crystal	space group	theory	result
SbAs (antimony arsenide)	R3m, no. 160	the Boltzmann equation for a metal (on r2SCAN's electron-phonon coupling, with PBEsol's spin-orbit correction)	r2SCAN electron mean free path at 300 K, including any spin-orbit correction 21.1 nm; phonon-limited electrical resistivity at 300 K (r2SCAN, including any spin-orbit correction) 44.00 μΩ cm; r2SCAN square-wire resistivity ρ (w = 8 nm, T = 300 K, any SOC correction included) 117.5 μΩ cm; Drude relaxation time at 300 K (r2SCAN, with any spin-orbit correction) 28.6 fs; resistivity anisotropy ρ$_{max}$/ρ$_{min}$ 1.09; ρ$_{ph}$(300 K) along the most conductive axis 41.46 μΩ cm
ZrSnTe	P4/nmm	the Boltzmann equation for a metal (on r2SCAN's electron-phonon coupling, with PBEsol's spin-orbit correction)	r2SCAN electron mean free path at 300 K, including any spin-orbit correction 14.0 nm; ρ$_{ph}$(300 K) 37.14 μΩ cm; r2SCAN square-wire resistivity ρ (w = 8 nm, T = 300 K, any SOC correction included) 73.3 μΩ cm; Drude relaxation time at 300 K (r2SCAN, with any spin-orbit correction) 36.0 fs; resistivity anisotropy ρ$_{max}$/ρ$_{min}$ (r2SCAN, with any spin-orbit correction) 9.21; phonon-limited resistivity at 300 K along the most conductive direction (r2SCAN, with any spin-orbit correction) 26.10 μΩ cm
Ta$_{2}$Ga$_{5}$	P4/mbm, no. 127	the Boltzmann equation for a metal (on r2SCAN's electron-phonon coupling, with PBEsol's spin-orbit correction)	r2SCAN electron mean free path at 300 K, including any spin-orbit correction 3.5 nm; phonon-limited electrical resistivity at 300 K (r2SCAN, including any spin-orbit correction) 77.71 μΩ cm; r2SCAN square-wire resistivity ρ (w = 8 nm, T = 300 K, any SOC correction included) 80.5 μΩ cm; Drude relaxation time at 300 K (r2SCAN, with any spin-orbit correction) 5.7 fs; resistivity anisotropy ρ$_{max}$/ρ$_{min}$ 1.58; ρ$_{ph}$(300 K) along the most conductive axis 58.68 μΩ cm
Mg$_{4}$NiIn	Immm, no. 71	phonons alone in r2SCAN, at 300 K	r2SCAN electron mean free path at 300 K, including any spin-orbit correction 14.3 nm; ρ$_{ph}$(300 K) 14.49 μΩ cm
ZrGe$_{2}$ (zirconium digermanide)	Cmcm, no. 63	phonons alone in r2SCAN, at 300 K	r2SCAN electron mean free path at 300 K, including any spin-orbit correction 10.4 nm; phonon-limited electrical resistivity at 300 K (r2SCAN, including any spin-orbit correction) 26.76 μΩ cm
Cu$_{3}$Si (tricopper silicide)	P6$_{3}$/mmc, no. 194	phonons alone in r2SCAN, at 300 K	r2SCAN electron mean free path at 300 K, including any spin-orbit correction 15.0 nm; phonon-limited electrical resistivity at 300 K (r2SCAN, including any spin-orbit correction) 6.08 μΩ cm
Ti$_{4}$CuGa$_{5}$	P4/m, no. 83	phonons alone in r2SCAN, at 300 K	r2SCAN electron mean free path at 300 K, including any spin-orbit correction 4.0 nm; phonon-limited electrical resistivity at 300 K (r2SCAN, including any spin-orbit correction) 45.59 μΩ cm
Y$_{3}$C	Immm, no. 71	phonons alone in r2SCAN, at 300 K	r2SCAN electron mean free path at 300 K, including any spin-orbit correction 2.1 nm; phonon-limited electrical resistivity at 300 K (r2SCAN, including any spin-orbit correction) 97.68 μΩ cm